Simulation summary

Within rev-vdW-DF2, adsorbed Al(CH$_3$)$_2$ on the aluminum-terminated (110) surface of Al$_3$Ta already bearing 8.6 CH$_3$ per square nanometer (A = 1.4 nm²) (remark: the surface itself rearranges; the layer rearranges into a lower form than its reference; an adsorbed state may be short-lived; the layer has a lower arrangement that the search missed) is found to have a net Bader charge on the adsorbate of 0.11 e, a work function change on adsorption of 0.14 eV and a highest harmonic wavenumber of the adsorbate of 3053 cm-1.